First-principles data

| Crystal | Symmetry | System | Method | Result |
|---|---|---|---|---|
| VNiSi(0 1 0) slab | Pnma | 3.5 Å film | DFT-r2SCAN | net magnetic moment μ 0.5 μB/atom |
| InSn₂Te₃ | P3̄m1 | - | DFT-PBEsol | DOS within ~0.2 eV of E_F 0.400 states/eV per atom |